Simulation summary

At the CCSD(T)//PBE0-D3(BJ) level, the gas-phase reaction SiH3(NiPr2) + H2O → SiH3(OH) + HNiPr2 (remark: not checked against measurements) shows a heat of reaction at 298 K (ΔH, negative if exothermic) of -45.0 kJ mol⁻¹.

At the scalar-relativistic r2SCAN level, an isolated pair of neutral Ge and Rh atoms (lowest electronic state found, spin-unrestricted) shows a net number of unpaired electrons at 1.3 Å of 1, a net number of unpaired electrons at 1.4 Å of 1, a net number of unpaired electrons at 1.5 Å of 1, a net number of unpaired electrons at 1.6 Å of 1, a net number of unpaired electrons at 1.8 Å of 1 and a net number of unpaired electrons at 2 Å of 1.